DFT results

We ran PBEsol on YAg4In [F-43m, #216] and found that its GH is 43.66 GPa, its E_Hill is 114.3 GPa, its C11 is 144.4 GPa, its C12 is 77.59 GPa, its C44 is 52.21 GPa and its VRH Poisson's ratio is 0.309.

When LaPdSn2Si [I4mm, #107] is calculated with PET-MAD-S 1.6 (machine-learned potential), the GH is 26.92 GPa, the E_Hill is 72.43 GPa, the C11 is 104.6 GPa, the C12 is 63.47 GPa, the C13 is 63.16 GPa and the C33 is 112.7 GPa.

When TiPt2 [Immm, #71] is calculated with PET-MAD-S 1.6 (machine-learned potential), the GH is 75.34 GPa, the E_Hill is 199.7 GPa, the VRH Poisson's ratio is 0.325, the polycrystalline longitudinal sound velocity is 4.291 km s⁻¹, the aggregate shear-wave velocity VS is 2.183 km s⁻¹ and the θD from elastic constants is 293.2 K.

We ran PET-OMAD-S (machine-learned potential) on Mg2Ga3AlO8 [R3m, #160] and found that its GH is 77.38 GPa, its E_Hill is 202.2 GPa, its C11 is 317.7 GPa, its C12 is 121.5 GPa, its C13 is 94.51 GPa and its C33 is 313.4 GPa.

When Mg2Hf2Zr [I4/mmm, #139] is calculated with PET-OMAD-S (machine-learned potential), the GH is 31.35 GPa, the E_Hill is 81.58 GPa, the C11 is 128.8 GPa, the C12 is 20.47 GPa, the C13 is 58.18 GPa and the C33 is 84.75 GPa.

We ran PBEsol on AuIrTe2 [R-3m, #166] and found that its GH is 23.85 GPa, its E_Hill is 65.67 GPa, its C11 is 119.2 GPa, its C12 is 48.88 GPa and its C13 is 68.22 GPa.

When InGa2Al2N5 [R3m] is calculated with SevenNet-l3i5 (machine-learned potential), the GH is 81.51 GPa, the E_Hill is 209.4 GPa, the C11 is 300.6 GPa, the C12 is 106.8 GPa, the C13 is 75.45 GPa and the C33 is 340.5 GPa.

We ran PET-MAD-S 1.6 (machine-learned potential) on La2YCd3 [P-3m1] and found that its GH is 17.18 GPa, its E_Hill is 46.43 GPa, its ω_max(Γ) of the simulation cell is 117.2 cm-1, its formation energy referenced to the Pm-3m phases of LaCd and YCd is 12 meV atom⁻¹, its VRH Poisson's ratio is 0.351 and its polycrystalline longitudinal sound velocity is 3.324 km s⁻¹.